Simulation summary

Within RPBE on rescaled PBEsol geometries, tungsten as a solute on the (111) face of cubic copper (space group Fm$\bar{3}$m) (unreconstructed, with the B step (close-packed, with a triangular microfacet), on the vicinal (332) surface with terraces 11.7 Å wide, one W per 7.6 Å of step, with W in place of a top-layer Cu atom at the step's foot) is found to have a magnetic moment on the W atom of 0.0 μB.
the reaction AlH3Cl* → AlH2Cl* + H* on Al/Sc-terminated Al3Sc(111) was studied in r2SCAN+rVV10//rev-vdW-DF2 (remark: the same calculation in rev-vdW-DF2 missed its lab check; the saddle has no imaginary mode on a rigid slab; the saddle is mainly another motion than the bond's breaking; the top lies below the separated reactants or products), where its energy barrier for the surface reaction from the adsorbed initial state equals -0.11 eV.
RhF$_2$* → RhF* + F* on Rh(111) was studied in harmonic transition-state theory on RPBE//rev-vdW-DF2 (remark: no saddle, as the path falls straight to the products), where its decadic logarithm of the forward rate coefficient in s⁻¹ at 200 °C equals 11.7, its decadic logarithm of the forward rate coefficient in s⁻¹ at 300 °C equals 12.0, its decadic logarithm of the forward rate coefficient in s⁻¹ at 400 °C equals 12.3 and its base-10 logarithm of the per-site reverse rate constant in s⁻¹ at 300 °C and unit coverages equals 11.8.
a neutral N atom interacting with a neutral Cl atom in vacuum (lowest electronic state found, spin-unrestricted) was studied in scalar-relativistic r2SCAN, where its N$_α$ − N$_β$ at R = 1.4 Å equals 2.